Pd4Si in Fdd2
functional: WC
remark: doubtful: it includes the strain energy of another functional's geometry
enthalpy of formation: -0.39 eV/atom

ZnCuLaMg in F-43m
functional: vdW-DF
remark: doubtful: it includes the strain energy of another functional's geometry
enthalpy of formation: -0.26 eV/atom

Al5Ni4Co3Ti2 in P4mm
functional: BEEF-vdW
enthalpy of formation: -0.56 eV/atom

Zn2SnPbAs2Sb2 in C2
functional: r2SCAN meta-GGA
enthalpy of formation: -0.11 eV/atom